## cluster of 4 Cu atoms on Mo(110) precovered with 0.5 ML of O at threefold sites in a (2×1) pattern, lowest form found, unreacted with the surface
r²SCAN+rVV10 results
remark: this method missed its lab check; a larger cell may hold a lower, longer shape
average adatom–adatom binding energy per atom of the cluster, isolated-adatom reference (positive = attractive): 0.30 eV
energy to remove one atom from the cluster as an isolated adatom: 0.36 eV
formation energy per metal atom (reference: bulk metal): 0.83 eV
average binding energy per atom of the supported cluster, free-atom reference (positive = bound): 3.31 eV

## tantalum cluster (n = 3) on a bare TiN(111) substrate with an titanium-terminated surface, lowest form found, unreacted with the surface
DFT (PBEsol) results
remark: the same calculation in r2SCAN+rVV10 missed its lab check; includes a change of the slab's own moment; the slab's magnetism may be an artefact
average adatom–adatom binding energy per atom of the cluster, isolated-adatom reference (positive = attractive): 1.06 eV
formation energy per metal atom (reference: bulk metal): 1.25 eV
average binding energy per atom of the supported cluster, free-atom reference (positive = bound): 7.68 eV

## 3-atom W cluster on Si(100)-(2×1):H with one H on each dimer atom, lowest form found, including any reaction with the surface
DFT (PBEsol) results
remark: the same calculation in r2SCAN+rVV10 missed its lab check; an atom lies within the surface; includes the cost of raising sunken adatoms to the surface; it reacts with the surface, and a lower structure may well be missing
average adatom–adatom binding energy per atom of the cluster, isolated-adatom reference (positive = attractive): 1.46 eV

## Bi 2-mer on monolayer hexagonal BN, lowest form found, unreacted with the surface
HSE06+D3(BJ)//r²SCAN+rVV10 results
remark: the same calculation in r2SCAN+rVV10 missed its lab check
average adatom–adatom binding energy per atom of the cluster, isolated-adatom reference (positive = attractive): 1.15 eV
energy to remove one atom from the cluster as an isolated adatom: 2.31 eV
average binding energy per atom of the supported cluster, free-atom reference (positive = bound): 1.42 eV

## 2-atom cluster of nickel on an α-cristobalite SiO2(101) slab terminated with 4.9 single silanols nm⁻², lowest form found, unreacted with the surface
rev-vdW-DF2 results
remark: the same calculation in r2SCAN+rVV10 missed its lab check; rests on an intact structure that is metastable against reacting with the surface
average adatom–adatom binding energy per atom of the cluster, isolated-adatom reference (positive = attractive): 0.49 eV
energy to remove one atom from the cluster as an isolated adatom: 0.98 eV
formation energy per metal atom (reference: bulk metal): 2.89 eV

## a 2-atom Rh cluster on bare bixbyite In2O3(111), lowest form found, including any reaction with the surface
DFT (PBEsol) results
remark: the same calculation in r2SCAN+rVV10 missed its lab check; it reacts with the surface, and a lower structure may well be missing
average adatom–adatom binding energy per atom of the cluster, isolated-adatom reference (positive = attractive): 0.80 eV
formation energy per metal atom (reference: bulk metal): 2.13 eV
average binding energy per atom of the supported cluster, free-atom reference (positive = bound): 4.55 eV

## 3-atom Bi cluster on bare Ta-terminated θ-TaN(0001), lowest form found, unreacted with the surface
DFT (PBEsol) results
remark: the same calculation in r2SCAN+rVV10 missed its lab check
average adatom–adatom binding energy per atom of the cluster, isolated-adatom reference (positive = attractive): -0.09 eV
energy to remove one atom from the cluster as an isolated adatom: 0.09 eV
average binding energy per atom of the supported cluster, free-atom reference (positive = bound): 4.87 eV

## cluster of 6 In atoms on graphene, lowest form found, unreacted with the surface
DFT (PBEsol) results
remark: the same calculation in r2SCAN+rVV10 missed its lab check
average adatom–adatom binding energy per atom of the cluster, isolated-adatom reference (positive = attractive): 0.80 eV
energy to remove one atom from the cluster as an isolated adatom: 1.68 eV
average binding energy per atom of the supported cluster, free-atom reference (positive = bound): 1.76 eV
reaction energy for dissociation into adsorbed fragments of 4 and 2 atoms: 2.55 eV
reaction energy for dissociation into adsorbed fragments of 3 and 3 atoms: 3.22 eV

## adsorbed Mo cluster of size n = 4 on Ta(110), lowest form found, unreacted with the surface
RPBE results
remark: the same calculation in r2SCAN+rVV10 missed its lab check
average adatom–adatom binding energy per atom of the cluster, isolated-adatom reference (positive = attractive): 0.44 eV
energy to remove one atom from the cluster as an isolated adatom: 0.80 eV
formation energy per metal atom (reference: bulk metal): 0.51 eV
average binding energy per atom of the supported cluster, free-atom reference (positive = bound): 5.14 eV
reaction energy for dissociation into adsorbed fragments of 2 and 2 atoms: 0.86 eV

## adsorbed Nb cluster of size n = 4 on Cu(111), lowest form found, unreacted with the surface
r²SCAN+rVV10 results
remark: this method missed its lab check
average adatom–adatom binding energy per atom of the cluster, isolated-adatom reference (positive = attractive): 1.76 eV
energy to remove one atom from the cluster as an isolated adatom: 2.48 eV
formation energy per metal atom (reference: bulk metal): 1.58 eV
average binding energy per atom of the supported cluster, free-atom reference (positive = bound): 5.18 eV
reaction energy for dissociation into adsorbed fragments of 2 and 2 atoms: 2.33 eV

## a 5-atom Au cluster on monolayer WSe2, lowest form found, unreacted with the surface
DFT (PBEsol) results
remark: the same calculation in r2SCAN+rVV10 missed its lab check
average adatom–adatom binding energy per atom of the cluster, isolated-adatom reference (positive = attractive): 1.29 eV
energy to remove one atom from the cluster as an isolated adatom: 1.38 eV
formation energy per metal atom (reference: bulk metal): 1.43 eV
average binding energy per atom of the supported cluster, free-atom reference (positive = bound): 2.30 eV
reaction energy for dissociation into adsorbed fragments of 3 and 2 atoms: 1.58 eV

## adsorbed Pt cluster of size n = 6 on W(110), lowest form found, unreacted with the surface
r²SCAN+rVV10 results
remark: this method missed its lab check
average adatom–adatom binding energy per atom of the cluster, isolated-adatom reference (positive = attractive): 0.19 eV
energy to remove one atom from the cluster as an isolated adatom: 0.27 eV
formation energy per metal atom (reference: bulk metal): -0.96 eV
average binding energy per atom of the supported cluster, free-atom reference (positive = bound): 7.07 eV
reaction energy for dissociation into adsorbed fragments of 4 and 2 atoms: 0.51 eV
reaction energy for dissociation into adsorbed fragments of 3 and 3 atoms: 0.51 eV